First-principles data

Q: What does r2SCAN give for a neutral vacancy on the Cd sublattice (site 6 of 6) in Cd₆S₂SeTe₃ (P3m1, trigonal) (36-atom host supercell, chemical potentials taken from the elemental phases)?
A: The energy of formation is 3.23 eV.